HSE06-D3(BJ)//r2SCAN+rVV10 gives the reaction O-H* + CoCp2 → O-Co(C5H5)* + CpH (CoCp2 = bis(cyclopentadienyl)cobalt) at a full inhibitor layer of acetic acid (bound by AcOH + OH* → C2H3O2* + H2O; 3.4 per nm²), less one molecule per cell, on amorphous SiO2 with 4.1 OH per nm² (1.45 nm² cell) (remark: not checked against measurements; one patch of a glass that a learned potential made; the slab has a lower form) a transition-state energy (relative to the separated reactants) of 0.94 eV, an activation barrier (from the adsorbed state) of 1.61 eV, a shift of the transition-state energy by the inhibitor (inhibited less uninhibited surface, each at its best site) of 0.80 eV and a reaction energy (from the separated reactants to the adsorbed products) of 0.10 eV.